Computed values

With PBEsol on r²SCAN+rVV10 geometries, we obtain for a Pca2_1 ZrO$_2$ (101) slab in vacuum (4 cation layers) (c-axis polarization, per 37 Å² cell: 1 extra OH⁻ on the positive side, 1 extra H⁺ on the negative side) (remark: not checked against measurements; sensitive to the arrangement of H) a vacuum level at the polarization's positive face minus that at its negative face of -0.19 eV.

Calculations on a Pca2_1 HfO$_2$ (001) slab in vacuum (6 cation layers) (polar c axis, F⁻ adsorption on the positive face and H⁺ adsorption on the negative face, 1 of each per 26 Å² surface cell) with r²SCAN on r²SCAN+rVV10 geometries (remark: not checked against measurements; sensitive to the arrangement of H) yield a vacuum level at the polarization's positive face minus that at its negative face of -0.10 eV.

With LDA on r²SCAN+rVV10 geometries, we obtain for a Pca2_1 Hf$_{0.5}$Zr$_{0.5}$O$_2$ (111) slab in vacuum (5 cation layers) (polar axis c, Hf and Zr in alternate planes, at +1.5% biaxial strain, with 1 × (OH⁻ added on the positive face and H⁺ added on the negative face) per 47 Å² cell) (remark: not checked against measurements; sensitive to the arrangement of H) a vacuum level at the polarization's positive face minus that at its negative face of 0.62 eV.